Calculated properties

Compound & System & Functional & Remark & C_Q(¹⁷O) [MHz] \\
\hline
reduced-density amorphous InGaZnO$_{4}$ (ρ = 5.24 g cm⁻³) & O atom (bonded to 4 In at 2.14 to 2.31 Å), pristine structure from quench run 6 & HSE06 on r²SCAN geometries & such values missed their lab check; a learned potential made the glass & 3.29 \\